We ran DFT-PBEsol on tetragonal Zr$_3$Pb$_2$CaO$_9$ (space group P4mm) (-1.5% biaxial strain in the (001) plane) and found that its strain energy per atom is 3.841 meV per atom and its direction-averaged in-plane stress σ$_{ip}$ (positive for tension) is -2.708 GPa. When orthorhombic AlGa$_3$P$_2$As$_2$ (space group Pmm2) (+2% uniaxial strain along [001]) is calculated with DFT-PBE, the strain energy per atom is 2.246 meV per atom and the uniaxial stress (+ tensile, − compressive) is 1.715 GPa.